Simulation summary

Sc2AuIn (space group P4/mmm)
functional: BLYP
ΔHf: -0.65 eV per atom

MgY2Ag (space group P4mm)
functional: PET-OMat-S (machine-learned potential)
ΔHf: -0.15 eV per atom

PtIrSi (space group F-43m)
functional: HSE06
remark: doubtful: it includes the strain energy of another functional's geometry
ΔHf: -0.83 eV per atom

TiV2Au (space group F-43m)
functional: RPA@r2SCAN
ΔHf: -0.01 eV per atom

Hf2OSe (space group P63/mmc)
functional: r²SCAN
ΔHf: -1.58 eV per atom

Ti3InC2 MAX phase
functional: HSE06
ΔHf: -0.93 eV per atom

Ti2AlC (space group R3m)
functional: r²SCAN
ΔHf: -0.80 eV per atom

BaSr3Pd (space group I4mm)
functional: optB88-vdW
ΔHf: -0.31 eV per atom

CsRbH2Cl4 (space group I422)
functional: HSE06
ΔHf: -1.33 eV per atom

Li2H6S3O (space group Cm)
functional: r2SCAN+D3(BJ)
ΔHf: -0.69 eV per atom

K4Na2PAs (space group P-6m2)
functional: LDA
ΔHf: -0.39 eV per atom

PdGa2 (space group Fm-3m)
functional: PBEsol
ΔHf: -0.44 eV per atom

Bi3SbS4Te2 (space group Pm)
functional: HSE06+D3(BJ)
ΔHf: -0.31 eV per atom

In4Ga2P3As3 (space group P3m1)
functional: LDA
ΔHf: -0.24 eV per atom

InGa3TlSb5 (space group R3m)
functional: r2SCAN+rVV10+SOC
ΔHf: -0.11 eV per atom

Na2GeBr4 (space group Cmmm)
functional: LDA
ΔHf: -1.40 eV per atom